First-principles data

r²SCAN ΔSCF on r²SCAN+rVV10 geometries run on fluorinated wurtzite ZnO(101̄0) slab, 11.9 F per nm², O atom (bonded to Ru; one of 3 alike) of intact adsorbed RuO4, θ = 0.75 nm⁻² (remark: not checked against measurements; the surface is metastable, as it has a lower form; less sure, as electrons probably drifted into a level that the hole pulls down) finished: chemical shift ΔEb of the oxygen 1s binding energy relative to oxygen bonded to ruthenium in RuO₄ vapour = -1.21 eV, screening contribution to the O 1s binding energy shift with respect to O bound to Ru in gaseous RuO₄ = -2.44 eV
r²SCAN ΔSCF on HSE06 geometries run on nitrided SiO₂/4H-SiC (polar faces), O atom (bonded to 2 Si at 1.59 to 1.60 Å with an angle of 138°; 4.8 Å from the defect's centre; 5.1 Å into the amorphous SiO2 from the interface at the Si face (0001) of 4H-SiC) at an O vacancy (charge 0; 2.3 Å into the amorphous SiO2 from the interface at the C face (000-1) of 4H-SiC) in a stack (remark: atoms' shifts narrowly missed their lab check; one small model of the interface) finished: O 1s chemical shift from the average binding energy in the bulk-like region of the amorphous SiO₂ in the absence of the defect = -0.20 eV
PBEsol ΔSCF on r²SCAN geometries run on HfZrO₄ (Pc), (Hᵢ + Sr_Hf) complex, polar orthorhombic phase, Hf and Zr in alternate (001) planes, charge -3, atom: O with 2 Zr at 2.04 to 2.23 Å, 1 Hf at 2.12 Å, 1 Sr at 2.36 Å and 2 O at 2.38 to 2.39 Å, 2.3 Å from the defect (remark: such values missed their lab check) finished: oxygen 1s core-electron binding energy minus its value at the same site in the defect-free lattice = -0.57 eV, O 1s XPS chemical shift vs. the mean of all oxygen sites in the defect-free crystal = -0.80 eV
HSE06 ΔSCF run on a-Al₂O₃ on a-InGaZnO₄, O atom (bonded to 1 S at 1.71 Å, 1 Al at 1.84 Å and 1 In at 2.15 Å; bonded to the added S; at the interface) at an O vacancy with added S (charge +2; 0.7 Å into the amorphous InGaZnO4 from the interface) in a stack (remark: atoms' shifts narrowly missed their lab check; one small model of the interface; includes a wider rearrangement of the stack; atoms move off their sites) finished: core-level O 1s binding-energy shift (relative to the mean line inside the atom's own layer without the defect) = 1.57 eV
HSE06 ΔSCF run on β-Ga₂O₃(2̄01) capped with amorphous Al₂O₃, O atom (bonded to 2 Al at 1.76 to 1.86 Å and 1 Ga at 2.12 Å; 2.5 Å from the defect's centre; 1.2 Å into the amorphous Al2O3 from the interface) at interstitial H (charge -1; 1.1 Å into the amorphous Al2O3 from the interface) in a stack (remark: atoms' shifts narrowly missed their lab check; one small model of the interface; the glass has partly ordered) finished: ΔBE (O 1s, same atom, with defect minus without) = -0.95 eV
LAK ΔSCF on r²SCAN geometries run on amorphous In-Ga-O with In:Ga = 1:1, O atom (neighbours Ga at 2.01 Å (which has 4 O), In at 2.17 Å (5 O), In at 2.19 Å (6 O), In at 2.22 Å (5 O); 1.63 Å from the defect) at an O vacancy (charge +2; the missing O was bonded to 4 In; nearest metals In at 2.1 Å, In at 2.2 Å, In at 2.2 Å, In at 2.2 Å and Ga at 3.4 Å) (remark: not checked against measurements; a learned potential made the glass; without the cell's charged background, about 0.2 eV higher per unit of positive charge) finished: XPS chemical shift ΔEb of the O 1s level relative to its mean in the defect-free film = 0.63 eV
r²SCAN ΔSCF on r²SCAN+rVV10 geometries run on bare monoclinic HfO2(-111), O atom (bonded to H and O; donating an H bond to O) of intact adsorbed H2O2, coverage 0.76 per nm² (remark: not checked against measurements; at best metastable, as a reacted form is lower; less sure, as electrons probably drifted into a level that the hole pulls down) finished: O 1s binding energy shift relative to the O atom bonded to H and O in gas-phase H₂O₂ = -2.73 eV, final-state (screening) part of the O 1s shift relative to O bonded to H and O in gaseous H₂O₂ = -2.54 eV
LAK ΔSCF on r²SCAN geometries run on non-crystalline In–Ga–Zn oxide with [In]:[Ga]:[Zn] = 10:1:1, O atom (neighbours Ga at 1.84 Å (which has 4 O), Zn at 1.91 Å (4 O), In at 2.13 Å (5 O), In at 2.51 Å (6 O); 2.54 Å from the defect) at an O vacancy with one H 2.5 Å away (charge -1; as H on metal; the missing O was bonded to 2 In and 1 Ga; the metals nearest to the vacant site are In at 1.4 Å, Ga at 1.6 Å, In at 2.2 Å, In at 3.2 Å and In at 3.5 Å) (remark: not checked against measurements; a learned potential made the glass; metals trap two of the electrons, and in HSE06 such forms are almost never as stable as charge +1; without the cell's charged background, about 0.2 eV higher per unit of positive charge) finished: XPS chemical shift ΔEb of the O 1s level relative to its mean in the defect-free film = 0.20 eV
HSE06 ΔSCF on r²SCAN geometries run on amorphous Ga-Zn-O with Ga:Zn = 1:2, O atom (neighbours Zn at 1.95 Å (which has 3 O), Zn at 1.99 Å (4 O), Ga at 2.06 Å (5 O), Zn at 2.11 Å (5 O); 2.63 Å from the defect) at an O vacancy (charge +2; the missing O was bonded to 4 Zn; nearest metals Zn at 2.2 Å, Zn at 2.6 Å, Zn at 2.8 Å, Ga at 3.1 Å and Zn at 3.3 Å) (remark: not checked against measurements; a learned potential made the glass; includes a lasting rearrangement of the glass; without the cell's charged background, about 0.2 eV higher per unit of positive charge) finished: XPS chemical shift ΔEb of the O 1s level relative to its mean in the defect-free film = 0.03 eV
r²SCAN ΔSCF run on non-crystalline In–Ga–Zn oxide with [In]:[Ga]:[Zn] = 2:3:1, O atom (neighbours Zn at 1.98 Å (which has 5 O), In at 2.14 Å (6 O), In at 2.22 Å (4 O), In at 2.35 Å (6 O); 3.53 Å from the defect) at an O vacancy (charge 0; the missing O was bonded to 1 In, 1 Ga and 1 Zn; nearest metals In at 1.8 Å, Ga at 2.0 Å, Zn at 2.2 Å, In at 3.3 Å and In at 3.5 Å) (remark: not checked against measurements; a learned potential made the glass; includes a lasting rearrangement of the glass) finished: XPS chemical shift ΔEb of the O 1s level relative to its mean in the defect-free film = -0.46 eV
all-electron r²SCAN ΔSCF on r²SCAN+rVV10 geometries run on gaseous nitrosyl fluoride (FNO), O atom (bonded to N), isolated molecule finished: O 1s core-level shift with respect to O bound to 2 H atoms in gaseous H₂O = 3.83 eV
HSE06 ΔSCF on r²SCAN+rVV10 geometries run on α-cristobalite SiO₂(101) slab with single (Q3) silanols at a coverage of 4.9 nm⁻², O atom (in C6H16O4V; bonded to C and V; accepting an H bond from O; one of 2 alike) of the adsorbed product of the step O-VO(OiPr)2* + H2O → O-V(OH)2(OiPr)2* (earlier: VO(OiPr)3 binds at O-H and loses OiPr as iPrOH), θ = 0.61 nm⁻² (remark: not checked against measurements; the product may have lower forms) finished: core-level O 1s binding-energy shift (relative to O bonded to C and V in gaseous VO(OiPr)3) = 0.58 eV
PBEsol ΔSCF on HSE06 geometries run on amorphous SiO2 on amorphous InGaZnO4 (model 2), O atom (bonded to 1 Si at 1.67 Å, 1 Zn at 1.89 Å and 1 In at 2.08 Å; 2.6 Å from the defect's centre; 0.5 Å into the amorphous SiO2 from the interface) at an O vacancy with added 2 F (charge 0; 1.8 Å into the amorphous SiO2 from the interface) in a stack (remark: atoms' shifts narrowly missed their lab check; one small model of the interface) finished: ΔBE (O 1s, same atom, with defect minus without) = -0.43 eV, O 1s binding-energy shift excluding final-state screening, vs. the same atom with no defect = -0.46 eV, contribution of final-state screening to the oxygen 1s XPS shift compared with the same atom without the defect = 0.03 eV
PBEsol ΔSCF on r²SCAN geometries run on TiN(001)/m-ZrO₂(010)/TiN(001) stack with 5.5 extra O atoms per nm², O atom (bonded to 3 Zr at 2.10 to 2.26 Å and 1 Y at 2.25 Å; bonded to the added Y; 4.5 Å into the monoclinic ZrO2(010) from the electrode's outer plane) at Y on Zr's site (2.9 Å into the monoclinic ZrO2(010) from the electrode's outer plane) in a stack (remark: atoms' shifts narrowly missed their lab check; one small model of the interface; the shift's zero is unsure by a few tenths of an eV) finished: O 1s BE shift (zero at the mean line of defect-free monoclinic ZrO₂(010), 3–5.5 Å from the metal) = 0.20 eV, initial-state contribution to the O 1s core-level shift relative to the average line 3 to 5.5 Å from the metal in defect-free monoclinic ZrO₂(010) = 0.08 eV, final-state binding-energy shift ΔE_final of O 1s w.r.t. the site average in pristine m-ZrO₂(010) at a distance of 3 to 5.5 Å from the metal = 0.12 eV
LAK ΔSCF on r²SCAN geometries run on amorphous In-Ga-Zn oxide (In:Ga:Zn = 1:2:1), O atom (of a hydroxyl; neighbours Ga at 2.03 Å (which has 5 O), Zn at 2.04 Å (4 O), In at 2.16 Å (6 O); H at 0.994 Å; 0.99 Å from the defect) at interstitial H (charge +1; as a hydroxyl; nearest metals Zn at 2.4 Å, Ga at 2.5 Å, In at 2.7 Å, Zn at 2.8 Å and Zn at 2.9 Å) (remark: a learned potential made the glass; without the cell's charged background, about 0.2 eV higher per unit of positive charge) finished: XPS chemical shift ΔEb of the O 1s level relative to its mean in the defect-free film = 1.85 eV
PBEsol ΔSCF on HSE06 geometries run on Al₂O₃ on the As-terminated In₀.₅Ga₀.₅As(001) surface, added O atom (bonded to 1 H at 0.96 Å and 2 Al at 1.84 to 1.98 Å; 0.7 Å into the amorphous Al2O3 from the interface) at an As dangling bond (backed by one Al, one Ga and one In) with added OH (charge -2; 0.1 Å into the In0.5Ga0.5As from the interface) in a stack (remark: atoms' shifts narrowly missed their lab check; one small model of the interface; the alloy is an ordered stand-in; the passivant doesn't stay bonded at the defect; the defect has rebonded away from its first site) finished: O 1s chemical shift from the average binding energy in the bulk-like region of the amorphous Al₂O₃ in the absence of the defect = -0.53 eV, initial-state component of the O 1s binding-energy shift, referenced to the average peak position inside the pristine a-Al₂O₃ = -0.39 eV, core-hole screening part of the oxygen 1s XPS peak shift from the mean position inside the defect-free amorphous Al₂O₃ layer = -0.14 eV